DFT results

La2Au2Al3 (C2/m) by DFT-r2SCAN => ρ × λ (worst axis) 22.6 ×10⁻¹⁶ Ω m²